{"formula": "clean monoclinic HfO2(-111) surface", "case": "surface Hf atom (bonded to 6 O, and to S of the adsorbate; 1.1 Å below the adsorbate-free surface's top heavy atom) beside intact adsorbed H2S, coverage 0.76 per nm²", "xc": "PBEsol ΔSCF on r2SCAN+rVV10 geometries", "remark": "its lab check passed, but had no case like this; at best metastable, as a reacted form is lower; less sure for a transition metal in a compound", "binding energy offset of the hafnium 4f7/2 photoemission peak from the substrate's own peak [eV]": 0.21}